crystal; system; functional; d(Rh–C) at the transition state for the bond being cleaved [Å]; magnitude of the imaginary vibrational wavenumber at the saddle point, slab kept rigid [cm-1]; net adsorbate charge at the transition state from Bader analysis [e]; ZPE correction to the forward barrier [eV]
reaction RhCp(CO)2* → RhCp(CO)* + CO* on Rh(111) precovered with 5.1 H per nm²; surface cell area 1.57 nm²; rev-vdW-DF2; 2.54; 106; -0.01; -0.01